We ran r2SCAN meta-GGA on Pt substituting for In in zinc-blende InAs (F-43m) (1 in 16) and found that its substitution energy is 1.8 eV. We ran BEEF-vdW on rhombohedral LaRh2NiGa4 (R-3m) (remark: doubtful: it includes the strain energy of another functional's geometry) and found that its formation enthalpy is -0.6 eV/atom. We ran sX-LDA on a (11-20)-oriented trigonal SrPb2Te3 surface (P-3m1) (11.5 Å thin film) and found that its ionisation energy is 4.7 eV. We ran optB88-vdW on the (110) surface of Al2SiTe (I-42d) (10.5 Å film) and found that its ionisation energy is 5.0 eV. When Au_{Cu} in tetragonal Sc4AgCu (P4/mmm) (site fraction 1/4) is calculated with GAM (remark: doubtful: it includes the strain energy of another functional's geometry), the substitution energy is -0.6 eV. When a (100)-oriented tetragonal ZrAu2Al2 surface (P4/nmm) (4.1 Å thin film) is calculated with r2SCAN+SOC, the near-Fermi-level density of states (DOS, window half-width ≈ 0.2 eV) is 0.685 states/eV per atom. When a (110)-oriented tetragonal ZrAg5 surface (P4/mmm) (4.1 Å thin film) is calculated with HSE06 hybrid DFT (remark: doubtful: it includes the strain energy of another functional's geometry), the γ_surf is 1.1 J/m^2. We ran r2SCAN meta-GGA on the (100) surface of SrSeO3 (Pnma) (18.7 Å film) and found that its γ_surf is 0.3 J/m^2.